Computed values

* ThAl4Si2 (Cmmm): r2SCAN ω_p,mid/ω_p,max (principal values) 0.88, total solar absorptance of a smooth, flat surface 22 %, light transmittance τ_v of a layer of thickness 10 nm under daylight illumination 12 %, quasi-static Q_LSPR (−ε_1/ε_2) at 633 nm 0.73, reflectance R at λ = 633 nm 74 %, absolute reflectance anisotropy between polarizations at 633 nm 10 points
* Rh2TaGa (Fm-3m), (331) surface: PBEsol WF 4.8 eV
* chalcopyrite ZnSiP2 (I-42d): a photodiode's simulation (drift-diffusion, with HSE06's gap and AMSET on r2SCAN's bands) photodiode 3 dB bandwidth 20.93 GHz, product of 3 dB bandwidth and QE 20.93 GHz, photodiode saturation current density 2066.7 A/cm², quantum efficiency η at λ = 213 nm 100 %
* BaAu2SnS4 (C2221), (010) surface: r2SCAN+rVV10 specific surface energy 0.5 J m⁻²
* Sr4Te3 (R-3m): rev-vdW-DF2 volume per atom 40 Å^3/atom
* ScIn3S6 (R3): AMSET without the carriers' screening of phonons (r2SCAN's bands fitted to HSE06's, with spin-orbit coupling) AMSET hole drift mobility at T = 900 K 2 cm²/(V s), maximum p-type power factor at 900 K from AMSET 7.9 μW/(cm K²), Seebeck coefficient calculated with AMSET at 900 K and a hole concentration of 10¹⁹ cm⁻³ 579 μV K⁻¹, p-type zT_max at 900 K for an assumed κ_lat 0.57, hole drift mobility along the second-best axis at T = 900 K from AMSET 2 cm²/(V s), polar optical phonon scattering rate of holes in the pure crystal at 900 K 492.5 per ps
* TiNb4Mo3 (2 0 3) surface (P4/mmm): r2SCAN specific surface energy 2.7 J m⁻²
* TiSe2 (P-6m2): Meep, on r2SCAN+rVV10 wire-grid extinction ratio (ER) at λ = 365 nm 35.8 dB, pass-axis transmittance of the wire grid at 365 nm 60 %
* BaIrGa6 (P4/mmm): r2SCAN volume per atom 20 Å^3/atom
* La3SnN (Pm-3m): Eliashberg theory (on r2SCAN's linear response, with PBEsol's spin-orbit correction) electronic heat capacity coefficient calculated with r2SCAN, after any correction for spin-orbit interaction 11.89 mJ/(mol K²), T_c (anisotropic Eliashberg, r2SCAN, any SOC correction included) 1.9 K, electron-phonon coupling strength 0.60, isotropic Migdal–Eliashberg critical temperature 1.9 K, spread of the SC gap Δ(k) over the FS (r2SCAN, incl. any SOC correction) 37 %, intrinsic London penetration depth from r²SCAN, with any correction for spin-orbit coupling 61 nm
* Cu2Sb-type MnAlGe (P4/nmm), (100) surface: r2SCAN specific surface energy 1.3 J m⁻²
* Ag2HgGeS4 (Pna2_1): r2SCAN B_0 57 GPa
* Mg2TiO4 (C2/m): DD-RSH-CAM calculated E_g 6.2 eV
* orthorhombic perovskite CaZrO3: DD-r2SCANH with spin-orbit coupling DD-r2SCANH minimum direct gap minus fundamental gap 0.00 eV
* OsAl3 (P4_2/mnm): r2SCAN B_0 134 GPa
* MoNi8 (I4/mmm): r2SCAN ρ 9.55 g/cm^3, formation energy ΔE_cp relative to the most competing phases 28 meV atom⁻¹, atomisation energy per atom 4.76 eV per atom, electronic density of states at the Fermi level N(E_F) 1.06 per eV per atom